Simulation summary

rock-salt magnesium monoxide, bismuth-for-magnesium substitution, Δμi = 0 for all elements, relative to the elemental phases | r2SCAN with HSE06 band edges (remark: not checked against measurements) | defect formation energy with EF halfway between the VBM and CBM: 7.25 eV | ground-state defect charge for EF − EV = Eg/2: 1 e
amorphous Si3N4 with 4.3 NH2 and 4.3 NH per nm², reaction N-H* + SiH(NMe2)3 → N-SiH(NMe2)2* + HNMe2 (SiH(NMe2)3 = tris(dimethylamino)silane), 1.16 nm² cell | r2SCAN+rVV10 (remark: not checked against measurements; its edge-sharing tetrahedra may be unusually reactive; one patch of a glass that a learned potential made; the slab has a lower form) | reaction energy from the separated reactants to the adsorbed products: -0.86 eV | energy of the separated products relative to the separated reactants: -0.70 eV | reaction energy for desorption of the gaseous product: 0.17 eV
clean Cu(111) surface, reaction Hf(NMe2)4 → C8H23HfN4* + H* (by C-H scission; Hf(NMe2)4 = tetrakis(dimethylamido)hafnium) at a full inhibitor layer of butyl(dimethylamino)dimethylsilane (bound by SiMe2(nBu)(NMe2) → SiC8H20N* + ½ H2; 1.3 per nm²), less one molecule per cell,, surface cell area 1.48 nm² | r2SCAN+rVV10 | length of the reacting C–H bond in the transition-state structure: 1.88 angstrom | length of the reacting H–Cu bond in the transition-state structure: 1.73 angstrom | length of the reacting C–Cu bond in the transition-state structure: 3.07 angstrom
HfO₂ in the monoclinic P21/c phase, Ta substituting on 3.12% of cation sites and N on 1.56% of anion sites, cell and ions relaxed to zero stress, single Hf₃₁TaO₆₃N SQS cell | HSE06 | mean static dielectric constant at fixed strain: 17.3 | lowest principal clamped static permittivity ε^S: 14.4 | middle principal static relative permittivity at fixed strain: 18.0 | highest principal static k value at fixed strain: 19.5
zirconium monovacancy on the mixed silicon–zirconium termination of CuAl₂-type Zr₂Si(211), ideal surface with the energetically preferred termination | PBEsol (remark: the same calculation in r2SCAN missed its lab check on pure metals' adatoms; its lowest form is Si vacancy plus Si on Zr's site; this ideal face wouldn't be stable in equilibrium) | migration energy along [-111]: 2.36 eV | diffusion activation energy Q = E_f + Em along [-111], stoichiometric crystal at 300 °C: 2.71 eV | energy barrier for migration parallel to [-111] from the lowest metastable minimum on the path: 1.96 eV
the aqueous conversion of [Zr(C3H6NO2)(OH)3(H2O)] (distorted octahedral, singlet, ligand bound by 1 amine N and 1 carboxyl O) to [Zr(C3H6NO2)(OH)3(H2O)2] (pentagonal bipyramidal, singlet, ligand bound by 1 amine N and 1 carboxyl O), balanced by liquid water; ligand, in any protonation state: L-alaninate | ωB97M-V/SMD//B3LYP-D4 with no outer waters (remark: not checked against measurements) | standard Gibbs free energy change at 25 °C: 22.2 kJ/mol
gas-phase reaction TiEtCl3 → TiEtCl2 + Cl | a collision-limit estimate on r2SCAN-D4//PBE0-D3(BJ) (remark: not checked against measurements) | log10 of the upper limit to the high-pressure-limit rate constant (s⁻¹) at 200 °C: -30.9 | log10 of the upper limit to the high-pressure-limit rate constant (s⁻¹) at 300 °C: -22.5 | log10 of the upper limit to the high-pressure-limit rate constant (s⁻¹) at 400 °C: -16.7
CHNH₂* → CNH₂* + H* on the Si-terminated Mo₃Si(110) surface | rev-vdW-DF2 | carbon-hydrogen distance in the activated complex (bond being broken): 1.63 angstrom | TS imaginary mode frequency with a frozen slab (absolute value): 803 cm-1 | q_ads(TS), net Bader charge: -1.15 e | ZPE correction to the forward barrier: -0.16 eV
Li₂CdPb (Fm-3m, no. 225), DFT-r2SCAN optimised crystal structure | r2SCAN + Boltzmann transport with a constant relaxation time (remark: this method missed its lab check on Hall coefficients for a constant mean free path; the mean Hall coefficient's sign depends on the scattering that is assumed) | weak-field ordinary Hall coefficient at 295 K: -0.318 ×10⁻¹⁰ m³/C
a 5-layer stack of BN in Ab Bc Ca Ac Cb stacking, sites lettered from the bottom, anions in capitals | rev-vdW-DF2 (remark: not checked against measurements) | Δz between the facing atomic planes of layers 1 and 2 (bottom layer = 1): 3.272 angstrom | Δz between the facing atomic planes of layers 2 and 3 (bottom layer = 1): 3.262 angstrom | Δz between the facing atomic planes of layers 3 and 4 (bottom layer = 1): 3.275 angstrom | Δz between the facing atomic planes of layers 4 and 5 (bottom layer = 1): 3.269 angstrom
polar orthorhombic HfO₂ with Ti substituting for 6.25% of the cations, Hf₃₀Ti₂O₆₄ SQS supercell, one configuration, matched to the polar phase's (001) plane at -3% biaxial strain, own lowest-energy orientation | r2SCAN+rVV10 (remark: not checked against measurements) | shortest edge length of the pseudo-cubic unit cell: 4.849 angstrom | intermediate pseudocubic lattice parameter: 5.065 angstrom | longest edge of the pseudocubic cell: 5.273 angstrom
tungsten silicide (WSi₂) (I4/mmm, no. 139), free-standing 0.68 nm thick (110) film, thickness: 3 atomic layers, top-side adsorbate: ordered H at 5.6 atoms/nm², temperature: 300 K, transport direction: [1-10] | r²SCAN (remark: not checked against measurements) | ballistic-limit G/W (chemical potential shift Δμ = -0.2 eV): 5.81 G₀/nm | ballistic-limit G/W (chemical potential shift Δμ = -0.1 eV): 5.07 G₀/nm | ballistic-limit G/W (chemical potential shift Δμ = +0.1 eV): 2.91 G₀/nm | ballistic-limit G/W (chemical potential shift Δμ = +0.2 eV): 3.42 G₀/nm